Simulation summary

Q: What does DFT-r2SCAN give for VRu2B (#63)?
A: The net magnetic moment μ is 0.00 μB/atom.

Task: estimate the DFT-r2SCAN result for CoRhIn2 (Fm-3m).
Answer: net magnetic moment μ 0.00 μB/atom

Q: What does r2SCAN+rVV10 give for TbMnAsTe (#59) (remark: 4f moments left out)?
A: The net magnetic moment μ is 0.00 μB/atom.

Q: What does DFT-r2SCAN give for CaZnS2 (#36)?
A: The net magnetic moment μ is 0.00 μB/atom.

Q: What does r2SCAN+U give for CoFeIn2AlO7 (#186)?
A: The net magnetic moment μ is 0.00 μB/atom.

Q: What does DFT-r2SCAN give for Co7PtB (#216)?
A: The net magnetic moment μ is 1.29 μB/atom.

Task: estimate the r2SCAN+rVV10 result for CaLaThB3N6 (P-1).
Answer: net magnetic moment μ 0.00 μB/atom

Q: What does DFT-r2SCAN give for Mn5Os2Ga (#115)?
A: The net magnetic moment μ is 0.60 μB/atom.

Task: estimate the r2SCAN+U result for RbFeO2 (rubidium ferrite) (#167).
Answer: net magnetic moment μ 0.00 μB/atom

Task: estimate the DFT-r2SCAN result for Y2MoN4 (#139).
Answer: net magnetic moment μ 0.00 μB/atom

Task: estimate the DFT-r2SCAN result for ZrSi2N4 (#4).
Answer: net magnetic moment μ 0.00 μB/atom

Task: estimate the r2SCAN+rVV10 result for CuMgCrTe3 (#12) (remark: the magnetic order is undecided).
Answer: net magnetic moment μ 0.00 μB/atom

Task: estimate the DFT-r2SCAN result for B2 YCu.
Answer: net magnetic moment μ 0.00 μB/atom

Task: estimate the r2SCAN+rVV10 result for Ag5S3 (#2).
Answer: net magnetic moment μ 0.00 μB/atom

Q: What does r2SCAN+U give for TiO (titanium monoxide) (#221)?
A: The net magnetic moment μ is 0.29 μB/atom.

Q: What does DFT-r2SCAN give for MoGa2Si (#129)?
A: The net magnetic moment μ is 0.00 μB/atom.